DFT results

Within r2SCAN+rVV10, an unsupported (001) nanosheet comprising 6 cationic layers of antipolar Pbca-ZrO2 (indexed on a 10.1 × 5.3 × 5.1 Å cell, clean surfaces, 1 La substituting for Zr and 1 interstitial H per 53 Å² cell, dopants in the subsurface cation layer) (remark: this method missed its lab check; includes a rearrangement of a face with the dopants in the middle) is found to have a relative energy of La at this site vs. the film center (negative if more stable here) of -0.961 eV per La.
a free-standing (-111) film of 6 cation layers cut from monoclinic (P21/c) HfO2 (with 2 H2O taken up on each face, doped with 2 La for Hf and 1 O vacancy per 44 Å² cell, dopants in the second cation layer) was studied in LDA on r2SCAN+rVV10 geometries (remark: the same calculation in r2SCAN+rVV10 missed its lab check), where its relative energy of La at this site vs. the film center (negative if more stable here) equals -0.233 eV per La.
a free-standing α-Al2O3(0001) slab (corundum, R-3c) with 7 cation layers (La-doped, 1 La for Al per 78 Å² cell, dopants in the topmost cation plane, bare, 2 × 2 lateral supercell, indexing cell 4.8 × 4.8 × 13.0 Å) was studied in PBEsol on r2SCAN+rVV10 geometries (remark: the same calculation in r2SCAN+rVV10 missed its lab check), where its relative energy of La at this site vs. the film center (negative if more stable here) equals -4.524 eV per La.